When Li(Zn) in AlZnScO4 [R3m] (biaxially strained by -3% in the ordered crystal's own (0001) plane, 1 out of 4) is calculated with r²SCAN (remark: doubtful), the net spin moment of the cell is 1 μB and the largest spin moment on one atom is 0.167 μB.

We ran PBE+D3(BJ) on neutral V(W) (site 3 of 3) in W2S3Se [P-6m2] (36-atom supercell) (remark: doubtful: the moment doesn't fit the electron count, so bands are partly filled on this k-mesh) and found that its net spin moment of the cell is 0.623 μB and its largest spin moment on one atom is 0.074 μB.

When neutral V(K) (next to 4 Cl and 2 I) in K4ICl3 [Pm-3m] (32-atom supercell) is calculated with GGA-PBEsol, the net spin moment of the cell is 0.999 μB and the largest spin moment on one atom is 0.280 μB.

When O(N) (next to 3 Si and 1 Zn) in zinc silicon nitride [R3m] (on 1 of 14 sublattice sites) is calculated with PBE0 (remark: doubtful), the net spin moment of the cell is 0.000 μB and the largest spin moment on one atom is 0.000 μB.

When neutral V(As) (site 2 of 6) in AlGaAs2 [Cm] (36-atom supercell) is calculated with SCAN (remark: doubtful), the net spin moment of the cell is 0.185 μB and the largest spin moment on one atom is 0.015 μB.

When Al substituting for Pb in a sheet of PbO (25% Al) is calculated with GGA-PBEsol, the net spin moment of the cell is 1 μB and the largest spin moment on one atom is 0.057 μB.

We ran GGA-PBEsol on Zr(Lu) in GeLuScTiO6 [R3] (on 1 of 4 sublattice sites) and found that its net spin moment of the cell is 1 μB and its largest spin moment on one atom is 0.210 μB.

We ran PBE+D3(BJ) on neutral V(Al) (site 1 of 2) in Al4GaAs5 [Imm2] (30-atom supercell) and found that its net spin moment of the cell is 1.059 μB and its largest spin moment on one atom is 0.116 μB.

When Co substituting for Li in Li6MgCl8 [I4/mmm] (1 in 12) is calculated with revPBE, the net spin moment of the cell is 2 μB and the largest spin moment on one atom is 1.846 μB.

When a neutral N vacancy (next to 4 Si) in GeSi5N8 [R-3m] (28-atom cell) is calculated with GGA-PBEsol (remark: doubtful: the moment doesn't fit the electron count, so bands are partly filled on this k-mesh), the net spin moment of the cell is 0.618 μB and the largest spin moment on one atom is 0.107 μB.

We ran PBE+D3 on neutral V(Ga) in α-gallium oxide (40-atom supercell) and found that its net spin moment of the cell is 3 μB and its largest spin moment on one atom is 0.511 μB.

When neutral Se(P) in AlPSe4 [C2] (36-atom supercell) is calculated with r²SCAN+D3(BJ), the net spin moment of the cell is 1 μB and the largest spin moment on one atom is 0.138 μB.